With r2SCAN meta-GGA, we obtain for CaGaN in P4/nmm a net magnetization of 0.00 μB per atom.